Simulation summary

## the reaction Sc(Me-amd)3* → Sc(CH3NC(CH3)NCH2)(Me-amd)2* + H* on Al/Sc-terminated Al3Sc(111) precovered with 15.3 Al per nm², 2.03 nm² cell, Me-amd: N,N'-dimethylacetamidinate
r²SCAN+rVV10//rev-vdW-DF2 results
remark: the same calculation in rev-vdW-DF2 missed its lab check on clean surfaces' barriers; the surface itself rearranges; the layer rearranges into a higher form than its reference, and a lower one may exist
activation barrier from the adsorbed reactant: 1.77 eV
energy of the transition state relative to the gas-phase reactant: -1.21 eV

## La on Hf's site in a stack of monoclinic HfO2(010) between TiN(001) electrodes with 7.5 more O per nm², 7-fold O-coordinated site in m-HfO2, 10.8 Å from the electrode's outermost plane at interface 2, 9.4×10¹³ cm⁻²
r2SCAN results
remark: one site in one model
charge state at the electrode's Fermi level: -1 e
number of Bader electrons that the electrode gains from the defect: -0.32
Bader charge of the La atom: 2.14 e
length of the La atom's shortest bond, to O: 2.240 Å

## Zr(NEtMe)4 adsorbed on bare β-Si3N4(0001), intact molecule, surface coverage 0.67 nm^-2
r²SCAN+rVV10 results
remark: partly dissociated, with a bond stretched by over 18%; the surface is metastable, as it has a lower form
shortest bond from adsorbate Zr to surface N: 2.34 Å
shortest bond from adsorbate N to surface Si: 1.79 Å
largest change in Zr-N bond length on adsorption: 0.451 Å
largest change in C-N bond length on adsorption: 0.058 Å
largest change in C-H bond length on adsorption: -0.020 Å

## dried a-SiO2 slab with a free OH coverage of 1.4 nm⁻² and strained Si exposed at the surface, surface Si atom (bonded to 4 O, and to N of the adsorbate; 1.4 Å below the adsorbate-free surface's top heavy atom) beside intact adsorbed ZrCp(NMe2)3, adsorbed at an areal density of 0.69/nm²
HSE06 ΔSCF on r²SCAN+rVV10 geometries results
remark: its lab check passed, but had no case like this; one small patch, and a learned potential made the glass; the surface is metastable, as it has a lower form; partly dissociated, with a bond stretched by over 18%; at best metastable, as a reacted form is lower
core-level Si 2p3/2 binding energy (from the vacuum level of the adsorbate-free surface, calibrated to one measured line): 109.02 eV
core-level Si 2p3/2 binding-energy shift (relative to the substrate's own line): 0.17 eV

## reaction cyclo[CH(Si)CHCHCHCH]* → (Cp)* + Si* on Mo/Si-terminated tetragonal MoSi2(110)
RPBE//rev-vdW-DF2 results
remark: not checked against measurements
reaction energy (each species adsorbed separately): -0.03 eV

## baddeleyite (zirconium(IV) oxide), substitutional Se impurity at the O site, charge -1, spin 1/2, on the O site with 3 Zr at a mean 2.09 Å, about C1 symmetry, nucleus: Zr with 7 O at 2.06 to 2.31 Å, 5.59 Å from the atom with the most spin
r²SCAN on HSE06 geometries results
remark: not checked against measurements
quadrupole coupling eQVzz/h of ⁹¹Zr: -25.4 MHz

## amorphous InGaZnO4 (cooled at 270 K/ps), O atom (bonded to 3 In and 1 Ga; 3.84 Å from the defect) at interstitial H (charge +1; as a hydroxyl; nearest metals Ga at 2.4 Å, Zn at 2.5 Å, Ga at 3.2 Å, Ga at 3.3 Å and In at 3.4 Å)
r2SCAN results
remark: not checked against measurements; a learned potential made the glass; without the cell's charged background, about 0.2 eV higher per unit of positive charge; with the core hole its sign may differ
initial-state O 1s binding-energy shift (relative to its element's mean in the defect-free film): 0.61 eV
initial-state O 1s binding-energy shift (relative to the same atom without the defect): 0.31 eV

## outward H diffusion at stepped Ru(10-15), 9.9 at./nm² of adsorbed H (10 per simulation cell), weakest-bound atom migrating from the deeper (2.15–4.3 Å) to the shallower (≤ 2.15 Å) subsurface region, most stable site in each, others as surface spectators
rev-vdW-DF2 results
remark: not checked against measurements
overall barrier (without zero-point energy): 0.69 eV
zero-point correction to the barrier: 0.06 eV
rate prefactor (300 °C): 8.6e+12 s⁻¹